orthorhombic ordered Ga0.5Al0.5Sb (Pmm2) was studied in r2SCANh, where its calculated energy gap equals 1.36 eV. When HgSe (F-43m) is measured, the band gap is 0.0 eV (zero-gap material). HgSe (R3m) was studied in HSE, where its calculated energy gap equals 0.00 eV. orthorhombic Y3NbO7 (Cmcm) was studied in evGW0@r2SCAN, where its calculated energy gap equals 5.04 eV. cubic Mg2Ru2O7 (Fd-3m) was studied in r2SCAN-L, where its calculated energy gap equals 0.00 eV. monoclinic TaCo (P21/m) was studied in r2SCAN+rVV10, where its calculated energy gap equals 0.00 eV. Within HLE17, PbBeZn2Te4 (P3m1) is found to have a calculated energy gap of 0.98 eV. orthorhombic Mg4Sn3S7 (Imm2) (at 1.5 GPa) was studied in HSE, where its calculated energy gap equals 0.55 eV. orthorhombic Al4CO4 (aluminium tetraoxycarbide) (Cmc21) (+2% biaxial strain in the (001) plane, other dimensions held) was studied in r²SCAN, where its calculated energy gap equals 4.21 eV.